{"compound": "monoclinic La2Na3NpTe6", "space_group": "C2/m", "method": "r2SCAN+rVV10", "separation of the two highest valence bands in the VBM spin channel [eV]": 0.02}
{"compound": "tetragonal AuMgPtZn", "space_group": "I-4m2", "method": "DFT (r2SCAN)", "principal component of the electric field gradient at the magnesium site [×10²¹ V/m²]": -0.59, "η of the EFG at Mg": 0.00, "Mg NQCC (absolute value) [MHz]": 2.84, "highest zero-field quadrupole resonance frequency of the Mg nuclei [MHz]": 0.853, "principal component of the electric field gradient at the zinc site [×10²¹ V/m²]": -1.69, "η of the EFG at Zn": 0.00}
{"compound": "tetragonal Nb2O7Sr3", "space_group": "I4/mmm", "method": "DFT (r2SCAN)", "bare plasma frequency ωpl [eV]": 3.48, "rms Fermi velocity ⟨v_F²⟩^(1/2) [×10⁵ m/s]": 5.55, "ρ0 × λ [×10⁻¹⁶ Ω m²]": 23.1, "ωp,min [eV]": 0.76, "max. plasma freq. [eV]": 4.23, "ρλ product along the best axis [×10⁻¹⁶ Ω m²]": 15.7}
{"compound": "tetragonal AuCo2Hf3", "space_group": "P4/mmm", "method": "DFT (r2SCAN)", "largest local spin moment inside an integration sphere [Bohr magnetons]": 1.52}
{"compound": "SnCl4·5H2O", "space_group": "C2/c", "method": "r2SCAN+rVV10", "principal component of the electric field gradient at the tin site [×10²¹ V/m²]": -2.61, "η of the EFG at Sn": 0.29}
{"compound": "cubic FeMnSiTa", "space_group": "F-43m", "method": "DFT (r2SCAN)", "heat of formation [eV per atom]": -0.31}
{"compound": "tetragonal Ag3RhSc4", "space_group": "P4/mmm", "method": "DFT (r2SCAN)", "elastic modulus c11 [GPa]": 122, "elastic modulus c12 [GPa]": 93.1, "elastic modulus c13 [GPa]": 87.6, "elastic modulus c33 [GPa]": 120, "elastic modulus c44 [GPa]": 45.8, "elastic modulus c66 [GPa]": 41.2}
{"compound": "rhombohedral Ca3Pd8Y", "space_group": "R3m", "method": "DFT (r2SCAN)", "principal component of the electric field gradient at the yttrium site [×10²¹ V/m²]": 0.02}